Simulation summary

DFT (r2SCAN) gives Ta3V7FeAl (P3m1) (on the lattice of Ta3Mn7FeAl) a density of states within about 0.4 eV of the Fermi level of 0.856 states/eV per atom.